DFT results

trigonal Bi₂La₃Sb (P3̄m1, trigonal); LDA; elastic stiffness coefficient c33: 81.01 GPa; elastic stiffness coefficient c44: 50.06 GPa; ν_VRH: 0.274; speed of sound (longitudinal, polycrystalline): 3.558 km s⁻¹; isotropic aggregate VS: 1.987 km s⁻¹; ΘD (elastic): 203.6 K
rhombohedral Cl₆In₂NaSc (R3, rhombohedral); PBEsol; elastic stiffness coefficient c33: 16.24 GPa; elastic stiffness coefficient c44: 8.88 GPa; ν_VRH: 0.351; speed of sound (longitudinal, polycrystalline): 2.860 km s⁻¹; isotropic aggregate VS: 1.370 km s⁻¹; ΘD (elastic): 153.4 K
tetragonal Ag₂AlPd₂ (I4/mmm, tetragonal); PBEsol; elastic stiffness coefficient c33: 177.2 GPa; elastic stiffness coefficient c44: 71.99 GPa; ν_VRH: 0.345; speed of sound (longitudinal, polycrystalline): 4.643 km s⁻¹; isotropic aggregate VS: 2.256 km s⁻¹; ΘD (elastic): 305.1 K
trigonal N₃TaVZr (P3, trigonal); PBEsol; elastic stiffness coefficient c33: 578.2 GPa; elastic stiffness coefficient c44: 142.9 GPa; ν_VRH: 0.263; speed of sound (longitudinal, polycrystalline): 7.157 km s⁻¹; isotropic aggregate VS: 4.059 km s⁻¹; ΘD (elastic): 605.4 K
hexagonal AsBNb₂ (P6₃/mmc, hexagonal); PBEsol; elastic stiffness coefficient c33: 368.7 GPa; elastic stiffness coefficient c44: 199.7 GPa; ν_VRH: 0.234; speed of sound (longitudinal, polycrystalline): 7.010 km s⁻¹; isotropic aggregate VS: 4.129 km s⁻¹; ΘD (elastic): 558.1 K
tetragonal Cl₄K₂Se (I4/mmm, tetragonal); PBE0; elastic stiffness coefficient c33: 21.09 GPa; elastic stiffness coefficient c44: 4.41 GPa; ν_VRH: 0.273; speed of sound (longitudinal, polycrystalline): 2.947 km s⁻¹; isotropic aggregate VS: 1.647 km s⁻¹; ΘD (elastic): 173.3 K
hexagonal Au₂InScSi₂ (P6̄m2, hexagonal); HSE06; elastic stiffness coefficient c33: 156.2 GPa; elastic stiffness coefficient c44: 43.52 GPa; ν_VRH: 0.285; speed of sound (longitudinal, polycrystalline): 4.348 km s⁻¹; isotropic aggregate VS: 2.385 km s⁻¹; ΘD (elastic): 300.9 K
GaTiO (P4/nmm); rVV10; elastic stiffness coefficient c33: 534.7 GPa; elastic stiffness coefficient c44: 41.70 GPa; ν_VRH: 0.308
tetragonal Al₃CuRh₂ (P4/mmm, tetragonal); PBEsol; elastic stiffness coefficient c33: 250.9 GPa; elastic stiffness coefficient c44: 117.9 GPa; isotropically averaged Drude plasma energy: 4.835 eV; in-plane Drude plasma frequency: 4.655 eV; unscreened plasma frequency along c: 5.176 eV; direction-averaged ρλ: 16.25 10⁻¹⁶ Ω m²
tetragonal Cd₄S₅Sn (I4/mmm, tetragonal); PBEsol; elastic stiffness coefficient c33: 136.7 GPa; elastic stiffness coefficient c44: 29.58 GPa; ν_VRH: 0.316; speed of sound (longitudinal, polycrystalline): 4.507 km s⁻¹; isotropic aggregate VS: 2.339 km s⁻¹; ΘD (elastic): 285.3 K
Pd2Tl3 (P-3m1); HSE06; elastic stiffness coefficient c33: 136.2 GPa; elastic stiffness coefficient c44: 22.09 GPa; ν_VRH: 0.355; speed of sound (longitudinal, polycrystalline): 2.839 km s⁻¹; isotropic aggregate VS: 1.347 km s⁻¹; ΘD (elastic): 160.4 K
rhombohedral CaSiF₆ (calcium fluorosilicate) (R3̄, rhombohedral); PBEsol; elastic stiffness coefficient c33: 42.30 GPa; elastic stiffness coefficient c44: 25.81 GPa; ν_VRH: -0.050; speed of sound (longitudinal, polycrystalline): 3.568 km s⁻¹; isotropic aggregate VS: 2.582 km s⁻¹; ΘD (elastic): 340.9 K
tetragonal Mg₃BN₃ (magnesium boron nitride) (P4/mmm, tetragonal); rVV10; elastic stiffness coefficient c33: 267.3 GPa; elastic stiffness coefficient c44: 28.04 GPa; ν_VRH: 0.296; speed of sound (longitudinal, polycrystalline): 8.333 km s⁻¹; isotropic aggregate VS: 4.483 km s⁻¹; ΘD (elastic): 671.9 K
Au2Cd3 (P-3m1); optB88-vdW; elastic stiffness coefficient c33: 144.8 GPa; elastic stiffness coefficient c44: 18.72 GPa; ν_VRH: 0.386; speed of sound (longitudinal, polycrystalline): 3.142 km s⁻¹; isotropic aggregate VS: 1.352 km s⁻¹; ΘD (elastic): 162.6 K
tetragonal BaGaPdSi₂ (I4mm, tetragonal); HSE06; elastic stiffness coefficient c33: 114.3 GPa; elastic stiffness coefficient c44: 46.37 GPa; ν_VRH: 0.275; speed of sound (longitudinal, polycrystalline): 4.613 km s⁻¹; isotropic aggregate VS: 2.571 km s⁻¹; ΘD (elastic): 310.8 K
TaWCSe2 (P3m1); rev-vdW-DF2; elastic stiffness coefficient c33: 66.49 GPa; elastic stiffness coefficient c44: 19.33 GPa; ν_VRH: 0.240